DFT results

We ran DFT-r2SCAN on rhombohedral La3O4 [No. 166] and found that its volume is 18.7 Å^3/atom.